formula  case  method  remark  partial charge of the reacting Ti atom at the transition state from Bader analysis [e]  partial charge of the reacting Ru atom at the transition state from Bader analysis [e]  partial charge of the reacting C atom at the transition state from Bader analysis [e]
clean TiN(100)  reaction Ru(tmm)(CO)3 → Ru(tmm)(CO)2* + CO* (Ru(tmm)(CO)3 = tricarbonyl(trimethylenemethane)ruthenium) at a full inhibitor layer of pinacolborane (bound by HBpin → HBpin*; 2.2 per nm²), less one molecule per cell,, cell footprint 1.78 nm²  r²SCAN+rVV10  an unconfirmed saddle; its electronic state is in doubt; the inhibitors move aside, over an unknown barrier  1.87  0.73  0.75